Calculated properties

When Zn₂SiO₄-IV is calculated with the study of doping limits (r2SCAN, against HSE06's band edges), the n-type doping limit below the conduction band minimum is -0.31 eV and the VBM-referenced Fermi energy at the hole-doping limit is 1.19 eV.
When orthorhombic Ba₃PtO₄ in Pmm2, orthorhombic is calculated with the study of doping limits (r2SCAN, against HSE06's band edges), the n-type doping limit below the conduction band minimum is 0.32 eV and the VBM-referenced Fermi energy at the hole-doping limit is -0.59 eV.
When BiScO3 in R3c is calculated with the study of doping limits (r2SCAN, against HSE06's band edges), the n-type doping limit below the conduction band minimum is 1.44 eV and the VBM-referenced Fermi energy at the hole-doping limit is 1.17 eV.
We ran the study of doping limits (r2SCAN+rVV10, against HSE06's band edges) on defect chalcopyrite HgGa₂S₄ in I-4, tetragonal and found that its n-type doping limit below the conduction band minimum is 0.26 eV.
When tetragonal TiSn₂O₄ in P4₂/mbc, tetragonal is calculated with the study of doping limits (r2SCAN, against HSE06's band edges), the n-type doping limit below the conduction band minimum is 0.30 eV.
When monoclinic Pb₄Zr₃TiO₁₂ in Pm, monoclinic is calculated with the study of doping limits (r2SCAN, against HSE06's band edges), the n-type doping limit below the conduction band minimum is 1.14 eV.
We ran the study of doping limits (r2SCAN+rVV10, against HSE06's band edges) on Mg5InAl9Te20 in I-4 and found that its n-type doping limit below the conduction band minimum is 0.86 eV, its VBM-referenced Fermi energy at the hole-doping limit is 0.93 eV and its min(n-type doping limit below CBM, p-type doping limit above VBM) is 0.86 eV.
We ran the study of doping limits (r2SCAN, against HSE06's band edges) on monoclinic Zr₃Sn₇O₂₀ in P2/c, monoclinic and found that its n-type doping limit below the conduction band minimum is -0.91 eV and its VBM-referenced Fermi energy at the hole-doping limit is 1.06 eV.
When trigonal SiN in P-3m1, trigonal is calculated with the study of doping limits (r2SCAN+rVV10, against HSE06's band edges), the n-type doping limit below the conduction band minimum is -1.13 eV.
When orthorhombic AgGaO₂ in Pna2₁, orthorhombic is calculated with the study of doping limits (r2SCAN, against HSE06's band edges), the n-type doping limit below the conduction band minimum is -0.39 eV.
We ran the study of doping limits (r2SCAN+rVV10, against HSE06's band edges) on triclinic Tb₆NiBr₁₀ in P-1, triclinic and found that its n-type doping limit below the conduction band minimum is -0.77 eV and its VBM-referenced Fermi energy at the hole-doping limit is -0.62 eV.
We ran the study of doping limits (r2SCAN, against HSE06's band edges) on rhombohedral Sc₃InS₆ in R3, rhombohedral and found that its n-type doping limit below the conduction band minimum is 0.10 eV and its VBM-referenced Fermi energy at the hole-doping limit is 0.70 eV.
We ran the study of doping limits (r2SCAN+rVV10, against HSE06's band edges) on rhombohedral HgCdSeS in R3m, rhombohedral and found that its n-type doping limit below the conduction band minimum is -0.60 eV, its VBM-referenced Fermi energy at the hole-doping limit is -0.29 eV and its max(n-type doping limit below CBM, p-type doping limit above VBM) is -0.29 eV.
When trigonal LuAg₃Sc₂S₆ in P31m, trigonal is calculated with the study of doping limits (r2SCAN, against HSE06's band edges), the n-type doping limit below the conduction band minimum is 1.26 eV.
When Pr4O3I4 in Pmm2 is calculated with the study of doping limits (r2SCAN+rVV10, against HSE06's band edges), the n-type doping limit below the conduction band minimum is -0.21 eV.
When monoclinic MgIn₂(P₂S₆)₂ in P2, monoclinic is calculated with the study of doping limits (r2SCAN+rVV10, against HSE06's band edges), the n-type doping limit below the conduction band minimum is 0.92 eV.
We ran the study of doping limits (r2SCAN, against HSE06's band edges) on monoclinic B₄C in Cm, monoclinic and found that its n-type doping limit below the conduction band minimum is 2.33 eV, its VBM-referenced Fermi energy at the hole-doping limit is -0.58 eV and its min(n-type doping limit below CBM, p-type doping limit above VBM) is -0.58 eV.
When orthorhombic Li₃PSe₄ in Pmn2₁, orthorhombic is calculated with the study of doping limits (r2SCAN, against HSE06's band edges), the n-type doping limit below the conduction band minimum is 1.01 eV.
We ran the study of doping limits (r2SCAN, against HSE06's band edges) on CaAlSnN3 in Cc and found that its n-type doping limit below the conduction band minimum is 0.78 eV, its VBM-referenced Fermi energy at the hole-doping limit is 1.39 eV and its min(n-type doping limit below CBM, p-type doping limit above VBM) is 0.78 eV.
We ran the study of doping limits (r2SCAN+rVV10, against HSE06's band edges) on monoclinic HgZn₂Se₃ in Cc, monoclinic and found that its n-type doping limit below the conduction band minimum is -0.10 eV and its VBM-referenced Fermi energy at the hole-doping limit is -0.30 eV.
We ran the study of doping limits (r2SCAN+rVV10, against HSE06's band edges) on tetragonal CuGa₃As₂Te₂ in P-4m2, tetragonal and found that its n-type doping limit below the conduction band minimum is 0.41 eV and its VBM-referenced Fermi energy at the hole-doping limit is -0.41 eV.
We ran the study of doping limits (r2SCAN+rVV10, against HSE06's band edges) on RbGaGe4Se10 in P-1 and found that its n-type doping limit below the conduction band minimum is 0.54 eV, its VBM-referenced Fermi energy at the hole-doping limit is 0.74 eV and its min(n-type doping limit below CBM, p-type doping limit above VBM) is 0.54 eV.
We ran the study of doping limits (r2SCAN, against HSE06's band edges) on orthorhombic ZnSnN₂ in Pmc2₁, orthorhombic and found that its n-type doping limit below the conduction band minimum is -1.00 eV and its VBM-referenced Fermi energy at the hole-doping limit is 0.88 eV.
When tetragonal CaCd₂ZnTe₄ in I-4, tetragonal is calculated with the study of doping limits (r2SCAN, against HSE06's band edges), the n-type doping limit below the conduction band minimum is 0.16 eV.